Q: What does the Bethe-Salpeter equation (on r2SCAN's bands) give for BeSiO₃ in Ibam (gap: HSE06)?
A: The binding energy of the lowest singlet exciton by the Bethe-Salpeter equation is 0.999 eV, the height of the first bright exciton above the lowest singlet is 505 meV, the separation of the lowest singlet from the first that isn't dark is 505 meV, the total oscillator strength of the first bright exciton is 0.39 per nm³, the best-polarised oscillator strength of the first bright exciton is 1.2 per nm³ and the height of the lowest singlet exciton above the lowest triplet is 193.5 meV.

Q: What does the Bethe-Salpeter equation (on r2SCAN's bands) give for Ba₁₅Sc₁₆Ir₄O₄₅ in C2/m (gap: HSE06)?
A: The binding energy of the lowest singlet exciton by the Bethe-Salpeter equation is 1.094 eV and the height of the lowest singlet exciton above the lowest triplet is 336.8 meV.

Q: What does the Bethe-Salpeter equation (on r2SCAN's bands) give for Ca₃Al₄O₉ in Cmm2?
A: The binding energy of the lowest singlet exciton by the Bethe-Salpeter equation is 0.644 eV, the height of the first bright exciton above the lowest singlet is 0.000 meV, the separation of the lowest singlet from the first that isn't dark is 0.000 meV, the total oscillator strength of the first bright exciton is 0.26 per nm³, the best-polarised oscillator strength of the first bright exciton is 0.8 per nm³ and the height of the lowest singlet exciton above the lowest triplet is 58.1 meV.

Task: estimate the the Bethe-Salpeter equation (on r2SCAN's bands) result for Zn₈Ge₃SiO₁₆ in P4̄m2 (gap: HSE06).
Answer: binding energy of the lowest singlet exciton by the Bethe-Salpeter equation 0.227 eV

Q: What does the Bethe-Salpeter equation (on r2SCAN's bands) give for Cs₂AgYCl₆ in Fm3̄m?
A: The binding energy of the lowest singlet exciton by the Bethe-Salpeter equation is 1.682 eV, the height of the first bright exciton above the lowest singlet is 692 meV, the separation of the lowest singlet from the first that isn't dark is 692 meV, the total oscillator strength of the first bright exciton is 1.20 per nm³, the best-polarised oscillator strength of the first bright exciton is 1.2 per nm³ and the height of the lowest singlet exciton above the lowest triplet is 396.7 meV.

Q: What does the Bethe-Salpeter equation (on r2SCAN's bands) give for GeSiS3 in P1?
A: The binding energy of the lowest singlet exciton by the Bethe-Salpeter equation is 0.285 eV, the separation of the lowest singlet from the first that isn't dark is 0.000 meV and the height of the lowest singlet exciton above the lowest triplet is 114.4 meV.

Q: What does the Bethe-Salpeter equation (on r2SCAN's bands) give for Mg₇Zn₈AlOF₃₁ in Cmm2 (gap: HSE06)?
A: The binding energy of the lowest singlet exciton by the Bethe-Salpeter equation is 0.982 eV, the separation of the lowest singlet from the first that isn't dark is 0.000 meV and the height of the lowest singlet exciton above the lowest triplet is 43.5 meV.

Q: What does the Bethe-Salpeter equation (on r2SCAN's bands) give for LiGeO2F in Pm?
A: The binding energy of the lowest singlet exciton by the Bethe-Salpeter equation is 0.487 eV, the separation of the lowest singlet from the first that isn't dark is 487 meV and the height of the lowest singlet exciton above the lowest triplet is 52.9 meV.

Q: What does the Bethe-Salpeter equation (on r2SCAN's bands) give for Y₁₁Al₂₃Ge₂N₃₆ in P1?
A: The binding energy of the lowest singlet exciton by the Bethe-Salpeter equation is 0.300 eV and the height of the lowest singlet exciton above the lowest triplet is 22.0 meV.

Q: What does the Bethe-Salpeter equation (on r2SCAN's bands) give for Hf₂Ta₂O₉ in Ima2 (gap: HSE06)?
A: The binding energy of the lowest singlet exciton by the Bethe-Salpeter equation is 0.597 eV, the separation of the lowest singlet from the first that isn't dark is 0.000 meV and the height of the lowest singlet exciton above the lowest triplet is 26.4 meV.

Q: What does the Bethe-Salpeter equation (on r2SCAN's bands) give for Y₃BiO₆ in Ia3̄ (gap: HSE06)?
A: The binding energy of the lowest singlet exciton by the Bethe-Salpeter equation is 0.425 eV, the separation of the lowest singlet from the first that isn't dark is 0.000 meV and the height of the lowest singlet exciton above the lowest triplet is 542.6 meV.

Task: estimate the the Bethe-Salpeter equation (on r2SCAN's bands) result for Li₃Cu(SO₄)₂·2H₂O in P1 (gap: HSE06).
Answer: binding energy of the lowest singlet exciton by the Bethe-Salpeter equation 2.021 eV, height of the first bright exciton above the lowest singlet 1403 meV, separation of the lowest singlet from the first that isn't dark 0.000 meV and height of the lowest singlet exciton above the lowest triplet 682.7 meV